Simulation summary

Compound & Space group & Theory & Electronic density of states near the Fermi level (within about 0.4 eV) [states/eV per atom] \\
\hline
A15 Mo3Ga & Pm-3n & hybrid DFT (HSE06) & 0.363 \\
PdAg & Pmma & DFT (LDA) & 0.654 \\